| Formula | Symmetry | Functional | Remark | Result |
|---|---|---|---|---|
| orthorhombic AlMn<sub>2</sub>NaO<sub>6</sub> | Cmcm, no. 63 | r²SCAN+rVV10 | the magnetic order is undecided | maximum on-site magnetic moment 2.54 μ_B; magnetisation μ<sub>0M</sub> 0.00 T; ferromagnetic stabilization energy relative to the lowest competing magnetic order 0.0 meV per magnetic atom |
| monoclinic CuLi<sub>4</sub>Cl<sub>5</sub> | C2/m, no. 12 | r2SCAN meta-GGA | - | volumetric mass density 2.48 g/cc; decomposition energy (negative if stable) 28 meV atom⁻¹; cohesive energy per atom 3.42 eV/atom |